Computed values

Within HSE06, a defect pair of a carbon-for-oxygen substitution and a chlorine-for-oxygen substitution (CO–ClO) in monoclinic ZrO2 (charge -2, spin 1/2, on the O site with 4 Zr at a mean 2.21 Å and the O site with 3 Zr at a mean 2.09 Å, about C1 symmetry, nucleus: Zr with 7 O at 2.02 to 2.31 Å, 3.27 Å from the atom with the most spin) (remark: hardly checked against measurements for such a metal; the orbital term is left out, and may be large; the isotropic part lacks core polarization) is found to have an axial ⁹¹Zr hyperfine coupling b (A∥ = a + 2b) of -0.64 MHz.